Simulation summary

DFT-PBEsol run on Mg3Er (Fm-3m) finished: lowest zone-center optical phonon frequency (negative if imaginary) = 152.8 1/cm
DFT-r2SCAN run on Sn2Mg2Se3Te (Cm, #8), -1% biaxial strain in the (100) plane finished: lowest zone-center optical phonon frequency (negative if imaginary) = 50.00 1/cm
SevenNet-0 (machine-learned potential) run on AlCr3 (Fm-3m, #225) finished: lowest zone-center optical phonon frequency (negative if imaginary) = -76.02 1/cm
DFT (LDA) run on CuTlSe2 (P-4m2) finished: lowest zone-center optical phonon frequency (negative if imaginary) = 44.57 1/cm
DFT-HSE06 run on Co7Ge (Fm-3m, #225) finished: lowest zone-center optical phonon frequency (negative if imaginary) = 118.1 1/cm
DFT-HSE06 run on tantalum disilicide (Cmcm, #63) finished: lowest zone-center optical phonon frequency (negative if imaginary) = 70.77 1/cm
PET-MAD-S 1.6 (machine-learned potential) run on Cd3HgZn2Te6 (Cm) finished: lowest zone-center optical phonon frequency (negative if imaginary) = 23.89 1/cm
DFT-PBEsol run on YLi2O6I (R-3, #148), at 4 GPa finished: lowest zone-center optical phonon frequency (negative if imaginary) = 159.7 1/cm, ε_∞ (isotropic average) = 3.728, isotropically averaged refractive index n(λ → ∞) = 1.931, optical birefringence (extraordinary minus ordinary) = 0.030
SevenNet-0+D3(BJ) (machine-learned potential) run on Hf2S4Br3Cl (P1, #1) finished: lowest zone-center optical phonon frequency (negative if imaginary) = 59.61 1/cm
DFT-r2SCAN run on CuZr2Hf (P4/mmm, #123), -0.8% biaxial strain in the (001) plane finished: lowest zone-center optical phonon frequency (negative if imaginary) = 96.26 1/cm
MACE-MPA-0 (machine-learned potential) run on RbCs2Br3 (P-3m1, #164) finished: lowest zone-center optical phonon frequency (negative if imaginary) = 35.44 1/cm
SevenNet-0 (machine-learned potential) run on InPrSe2 (Amm2, #38) finished: lowest zone-center optical phonon frequency (negative if imaginary) = 47.04 1/cm
vdW-DF run on Ag5La (F-43m, #216) finished: lowest zone-center optical phonon frequency (negative if imaginary) = 50.18 1/cm
DFT-HSE06 run on MnNi2Ga (P4/mmm), on the lattice of MnIr2Ga finished: lowest zone-center optical phonon frequency (negative if imaginary) = 107.7 1/cm
DFT-PBEsol run on AlSc2N3 (I4/mmm, #139), at 3 GPa finished: lowest zone-center optical phonon frequency (negative if imaginary) = 162.0 1/cm
DFT-r2SCAN run on AlIn2Sc2N5 (C2/m, #12) finished: lowest zone-center optical phonon frequency (negative if imaginary) = 116.3 1/cm, lattice thermal conductivity (κ_xx + κ_yy + κ_zz)/3 at room temperature = 6.069 W/(m·K), direction-averaged lattice contribution to the thermal conductivity at room temperature with every element isotopically pure = 6.071 W/(m·K)
DFT-HSE06 run on Ga3InAs4 (Pmm2, #25), +1% biaxial strain in the (010) plane, other dimensions held finished: lowest zone-center optical phonon frequency (negative if imaginary) = 61.19 1/cm
SevenNet-0 (machine-learned potential) run on Ir3CoW2 (R-3m, #166) (remark: not the ground state) finished: lowest zone-center optical phonon frequency (negative if imaginary) = -70.81 1/cm
DFT-PBEsol run on SrSc2Se4 (Fd-3m) finished: lowest zone-center optical phonon frequency (negative if imaginary) = 53.02 1/cm, ε_∞ (isotropic average) = 6.843, isotropically averaged refractive index n(λ → ∞) = 2.616, optical birefringence (extraordinary minus ordinary) = 0.000
DFT-r2SCAN run on NaYSSe (Cmmm, #65) finished: lowest zone-center optical phonon frequency (negative if imaginary) = 54.83 1/cm
DFT-PBEsol run on Sr3AsFBr2 (P4/mmm, #123) finished: lowest zone-center optical phonon frequency (negative if imaginary) = -159.7 1/cm, ε_∞ (isotropic average) = 4.565, isotropically averaged refractive index n(λ → ∞) = 2.137
GFN1-xTB (tight binding) run on Ti4HfC4 (I4/m) finished: lowest zone-center optical phonon frequency (negative if imaginary) = 113.5 1/cm
DFT-r2SCAN run on GaTaTiC (P-3m1, #164), +3% biaxial strain in the (0001) plane finished: lowest zone-center optical phonon frequency (negative if imaginary) = 77.49 1/cm
PET-OMat-S (machine-learned potential) run on Ga2AuLa3 (P4/mmm, #123), -0.75% biaxial strain in the (001) plane finished: lowest zone-center optical phonon frequency (negative if imaginary) = 48.47 1/cm
DFT-PBEsol run on In4AlSb3P2 (Cm), +0.5% biaxial strain in the (001) plane finished: lowest zone-center optical phonon frequency (negative if imaginary) = 37.84 1/cm
DFT-r2SCAN run on Bi4Se3O4 (Amm2, #38), -2.4% biaxial strain in the (010) plane finished: lowest zone-center optical phonon frequency (negative if imaginary) = 29.48 1/cm
DFT-PBEsol run on AlGaAs2 (Pmc2_1, #26) finished: lowest zone-center optical phonon frequency (negative if imaginary) = 54.86 1/cm, lattice thermal conductivity (κ_xx + κ_yy + κ_zz)/3 at room temperature = 29.89 W/(m·K), direction-averaged lattice contribution to the thermal conductivity at room temperature with every element isotopically pure = 30.24 W/(m·K); vs experiment: Al0.5Ga0.5As (alloy, F-43m): thermal conductivity = 11 W/(m K) (alloy)